First-principles data

Calculations on Si2H4O2SSe [Pc] with HSE06+D3 yield an atomic volume of 14.6 Å3/atom.
Calculations on Ir2RhSe8 [P-1] with rSCAN yield a N(E) within ~0.4 eV of E_F of 0.349 states/eV per atom.